Simulation summary

We ran HSE06 on a neutral Ga vacancy (site 1 of 4) in In3Ga4AlSb8 [Cm] (48-atom cell) (remark: doubtful: a hybrid seldom loses a moment, so this one has probably kept a false state from its start) and found that its theoretical energy of the lowest unoccupied state relative to the highest occupied state is 0.000 eV, its cell spin magnetic moment is 0.000 μB and its maximum spin magnetic moment on a single atom is 0.000 μB.
We ran SCAN+rVV10 on K3Cu2F7 [I4/mmm, tetragonal] and found that its D(E) averaged from about 0.4 eV below to about 0.4 eV above E_F is 0.173 states/eV per atom, its spin polarisation in the vicinity of the Fermi level is -99.61 % and its maximum spin magnetic moment on a single atom is 0.785 μB.
We ran r2SCAN on CaMg2Pd9 [P4/mmm, tetragonal] and found that its unit-cell parameter a is 4.004 Å and its lattice parameter c is 11.88 Å.
When Pd5Sn (110) [Cmme, orthorhombic] (4.5 Å thick) is calculated with BEEF-vdW, the D(E) averaged from about 0.2 eV below to about 0.2 eV above E_F is 0.983 states/eV per atom.
When V_B^{0} in Mg2ZnBN3 [P63/mmc, hexagonal] (42-atom supercell, referenced to the pure elements) is calculated with r2SCAN, the formation energy is 5.94 eV.
We ran PBE0 on FrLi2AgS2 [C2/m] and found that its energy at which optical absorption first reaches 10 per micrometre is 4.655 eV, its optical reflectance for 589 nm light is 8.644 %, its 589 nm refractive index is 1.833, its k (589 nm) is 0.000, its 193 nm refractive index is 1.966 and its k (193 nm) is 1.158.
We ran BLYP on Ta3W2Mo3 (100) [Immm, orthorhombic] (8.0 Å thick) (remark: doubtful: it includes the strain energy of another functional's geometry) and found that its surface formation energy is 2.91 J/m².
When LaRuFeP2 (100) [I-4m2, tetragonal] (3.9 Å thick) is calculated with r2SCAN (remark: doubtful), the D(E) averaged from about 0.2 eV below to about 0.2 eV above E_F is 0.646 states/eV per atom.
We ran MS-B86bl on CaV2O5 [P21/m, monoclinic] and found that its maximum spin magnetic moment on a single atom is 0.987 μB.
When Au_Fe^{0} in Sc2FeAu [P4/mmm, tetragonal] (32-atom supercell, referenced to the pure elements) is calculated with r2SCAN, the formation energy is -1.41 eV.
When V_Mn^{0} in MnHgSe2 [P63/mmc, hexagonal] (32-atom simulation cell) is calculated with HSE06, the cell spin magnetic moment is 18.14 μB and the maximum spin magnetic moment on a single atom is 3.791 μB.
We ran r²SCAN+D3(BJ) on Hf_Zr^{0} in HfZrSe2Te2 [P-3m1, trigonal] (48-atom simulation cell) and found that its mean outward displacement of first-shell atoms from the defect site is -0.020 Å and its displacement d_max of the most displaced host atom is 0.031 Å.
We ran r2SCAN on Ir substituting for Pd in PdTe2 [P-3m1] (25% Ir) and found that its D(E) averaged from about 0.4 eV below to about 0.4 eV above E_F is 0.394 states/eV per atom.
We ran MACE-MPA-0 (machine-learned potential) on CuAg2O [C2/m, monoclinic] and found that its aggregate shear-wave velocity V_S is 1.763 km s⁻¹ and its Debye temperature from elastic constants is 244.7 K.
When the (110) surface of RhCo2Al3 [P4/mmm] (8.2 Å film) is calculated with BEEF-vdW (remark: doubtful), the E_vac − E_F is 5.04 eV.
When Nb2RhCo2 [P4/mbm] is calculated with HSE06, the D(E) averaged from about 0.4 eV below to about 0.4 eV above E_F is 0.425 states/eV per atom.
We ran HSE06 on Cu6As2PS7 [Cc, monoclinic] (dopant pair: middle) (remark: doubtful: it includes the strain energy of another functional's geometry) and found that its pair binding energy (negative = bound) is -0.105 eV.
When Li_i^{0} in In2Ga5Sb7 [P1, triclinic] (28-atom supercell, referenced to the pure elements) is calculated with LAK (remark: doubtful: it includes the strain energy of another functional's geometry), the formation energy is 0.49 eV.
We ran r2SCAN on Cl_Se (site 4 of 6) in CaAsSe3 [P1, triclinic] (1 of 18 replaced) (remark: doubtful: the cell, or its vacuum, may be too small for this result) and found that its energy of substitution is -0.72 eV.
When F_O (site 2 of 4) in CaSbO4 [P-1, triclinic] (1 of 16 replaced) is calculated with DD-PBE0, the theoretical energy of the lowest unoccupied state relative to the highest occupied state is 2.580 eV, the cell spin magnetic moment is 1 μB and the maximum spin magnetic moment on a single atom is 0.361 μB.
We ran r2SCAN on Ni_Fe in Nb2Fe3Co [R-3m, rhombohedral] (1 of 12 replaced) (remark: doubtful) and found that its cell spin magnetic moment is 34.14 μB.
When PtAgGa2 [Pmc21] is calculated with optB86b-vdW (remark: doubtful: it includes the strain energy of another functional's geometry), the formation energy from the elements is -0.33 eV/atom.
We ran r²SCAN+SOC on a neutral N vacancy (site 1 of 5) in Ga6Al2N5As3 [P1] (32-atom cell, from the pure elements) (remark: doubtful: it includes the strain energy of another functional's geometry) and found that its formation energy is 2.31 eV.
We ran LDA on Ta2Mo4C3 [C2/m] and found that its D(E) averaged from about 0.4 eV below to about 0.4 eV above E_F is 0.446 states/eV per atom.